DFT results

At the HSE06+D3 level, TeAsCl in P6_3mc, no. 186 (uniaxial [1-100] strain of +2.4%) (remark: without LO-TO splitting) shows a highest zone-center phonon of 264 cm⁻¹.
At the BLYP level, RbCsCaH4 in I4mm, no. 107 shows an electron effective mass of 0.76 electron masses.
According to DFT-PBEsol, CsPbTlCl6 in P312, no. 149 has a volume of 37.0 Å³ per atom.
At the HISS level, InGa4P5 in R3m (-2% uniaxial strain along [0001]) shows a calculated smallest direct gap of 2.233 eV.
According to PET-MAD-S 1.6 (machine-learned potential), TiGa in Pnma, no. 62 has a formation energy of -0.46 eV per atom.
According to HSEsol, LaIrZn in P-6m2, no. 187 (uniaxial [1-100] strain of +0.8%) has a lowest optical phonon at the zone centre (negative if imaginary) of 66.53 cm⁻¹.
According to PET-OMat-S+D3(BJ) (machine-learned potential), K4SnGeSe2Te2 in Pm has a formation energy of -0.81 eV per atom.
At the DFT-PBEsol level, Ca2InSbO6 in C2/m, no. 12 (-0.8% biaxial strain parallel to (100)) shows a mean electronic relative permittivity of 4.302 and a long-wavelength refractive index (mean over directions) of 2.074.
At the DFT-r2SCAN level, TaNbNi6 in Cmmm, no. 65 shows a calculated band gap of 0.00 eV.
At the DFT (LDA) level, SnSi3 in P-6m2, no. 187 (in the GeSi3 lattice) shows a density of states within about 0.2 eV of the Fermi level of 0.116 states/eV per atom.
According to DFT-HSE06, Ba2NI in R-3m, no. 166 (remark: doubtful: it includes the strain energy of another functional's geometry) has a formation energy of -1.17 eV per atom.
According to DFT-r2SCAN, TiFeMo in Imma, no. 74 has a density of states within about 0.2 eV of the Fermi level of 0.871 states/eV per atom.